PdCoO2 delafossite by DFT-PBE (remark: doubtful) → electronic density of states near the Fermi level (within about 0.2 eV) 0.206 states/eV per atom